| Compound | Space group | Method | Effective mass of electrons [m0] |
|---|---|---|---|
| HgSe₂Zn | Pmc2₁, #26 | r2SCAN | 0.05 |
| Cd4Zn2SeS3Te2 | C2 | PBEsol | 0.08 |
| BeCd₃Te₅Zn | R3m, #160 | r2SCAN | 0.12 |
| Ba₂CaSe₃ | P3̄m1, #164 | HSE06 | 0.40 |